Simulation summary

A neutral germanium monovacancy (V_Ge) (next to 1 Ni and 6 Pt) in orthorhombic RuPt4NiGe4 (Amm2) (30-atom supercell) was studied in r2SCAN, where its density of states within about 0.4 eV of the Fermi energy equals 0.419 states/eV per atom. Indium substituting for gallium (In_Ga) in tetragonal Zn2Ga (I4/mmm) (site fraction 1/9) was studied in PBEsol, where its density of states within about 0.4 eV of the Fermi energy equals 0.271 states/eV per atom. monoclinic Zr6CN3 (C2) was studied in AM05, where its density of states within about 0.4 eV of the Fermi energy equals 0.404 states/eV per atom. Hg substituting for Al in Ta3AlC2 (P63/mmc) (12.5% Hg) was studied in HSE06, where its density of states within about 0.4 eV of the Fermi energy equals 0.196 states/eV per atom. Within HSE06+D3(BJ), niobium substituting for molybdenum (Nb_Mo) in orthorhombic TaWMo2Se8 (Imm2) (site fraction 1/4) (remark: doubtful: the cells may differ in a second way, such as a distortion that only some of them made, so their differences needn't come from the stated change) is found to have a density of states within about 0.4 eV of the Fermi energy of 0.290 states/eV per atom. Phosphorus substituting for tellurium (P_Te) (site 1 of 4) in rhombohedral GeSc2Te4 (R3m) (25% P-doped) was studied in revTPSS, where its density of states within about 0.4 eV of the Fermi energy equals 0.273 states/eV per atom. Ta2V3W (R-3m) was studied in vdW-DF3-opt2 (remark: doubtful: the average over energy may be far from the value at the Fermi level itself, and can even change the other way), where its density of states within about 0.4 eV of the Fermi energy equals 0.757 states/eV per atom. Within MN12-L, Pt6Pd2Cu (P-6m2) is found to have a density of states within about 0.4 eV of the Fermi energy of 1.144 states/eV per atom. Within HSE06+D3(BJ), Se substituting for S (site 1 of 4) in WSnS2Te2 (P1) (1 in 8) is found to have a density of states within about 0.4 eV of the Fermi energy of 0.195 states/eV per atom. hexagonal PtAg3 (P-6m2) was studied in LDA, where its density of states within about 0.4 eV of the Fermi energy equals 0.354 states/eV per atom. Within PBEsol, rhombohedral PdAl4Si (R-3m) (remark: doubtful) is found to have a density of states within about 0.4 eV of the Fermi energy of 0.341 states/eV per atom. Ge substituting for Ga in RuIr6Ga (P4/mmm) (1 in 4) was studied in PBEsol, where its density of states within about 0.4 eV of the Fermi energy equals 0.687 states/eV per atom. Within HSE12, a neutral Ti vacancy (next to 3 As, 3 Ga and 2 Ti) in Ti10Ga3As3 (P-62m) (48-atom cell) is found to have a density of states within about 0.4 eV of the Fermi energy of 0.400 states/eV per atom. Sc6As2SeS (Pm) was studied in r2SCAN+rVV10, where its density of states within about 0.4 eV of the Fermi energy equals 0.619 states/eV per atom. Cd substituting for Al in Fe3Co4Al (P4/mmm) (1 in 4) was studied in PBEsol, where its density of states within about 0.4 eV of the Fermi energy equals 0.644 states/eV per atom, its total magnetic moment per cell equals 56.13 Bohr magnetons and its largest on-site spin moment equals 2.785 Bohr magnetons. Within mBEEF, rhenium substituting for titanium (Re_Ti) in rock-salt TiC (3.7% Re-doped) is found to have a density of states within about 0.4 eV of the Fermi energy of 0.190 states/eV per atom. Within HSE06, the neutral nitrogen interstitial (N_i) in trigonal Zr3IrRh2Zn3 (P31m) (27-atom supercell) is found to have a density of states within about 0.4 eV of the Fermi energy of 0.530 states/eV per atom. Arsenic substituting for antimony (As_Sb) (next to 3 Ca, 1 Hf and 2 Zr) in monoclinic ordered CaHf0.5Zr0.5Sb2 (P2/m) (site fraction 1/16) was studied in r2SCAN, where its density of states within about 0.4 eV of the Fermi energy equals 0.208 states/eV per atom. Within HSE06, sulfur substituting for tellurium (S_Te) (site 1 of 2) in rhombohedral La8PtAs3Te4 (R-3m) (site fraction 1/8) is found to have a density of states within about 0.4 eV of the Fermi energy of 0.478 states/eV per atom. Within r2SCAN, orthorhombic CsNpCuS3 (Cmcm) is found to have a density of states within about 0.4 eV of the Fermi energy of 0.055 states/eV per atom, a spin polarization near E_F of 99.66 % and a largest on-site spin moment of 3.169 Bohr magnetons. Scandium substituting for hafnium (Sc_Hf) in cubic HfFe5 (F-43m) (site fraction 1/4) was studied in r2SCAN, where its density of states within about 0.4 eV of the Fermi energy equals 0.393 states/eV per atom, its spin polarization near E_F equals -12.86 %, its total magnetic moment per cell equals 46.43 Bohr magnetons and its largest on-site spin moment equals 3.000 Bohr magnetons. Sr2Pd6Ge3 (P31m) was studied in HSE06, where its density of states within about 0.4 eV of the Fermi energy equals 0.371 states/eV per atom. A neutral copper monovacancy (V_Cu) (next to 8 Cu and 2 Si) in triclinic CaCu11Si (P-1) (26-atom supercell) was studied in optPBE-vdW, where its density of states within about 0.4 eV of the Fermi energy equals 0.331 states/eV per atom. A neutral Si-on-Ni antisite (10-fold site) in CeNi9Si2 (I41/amd) (24-atom cell) was studied in r2SCAN+rVV10 (remark: doubtful: the average over energy may be far from the value at the Fermi level itself, and can even change the other way), where its density of states within about 0.4 eV of the Fermi energy equals 1.036 states/eV per atom.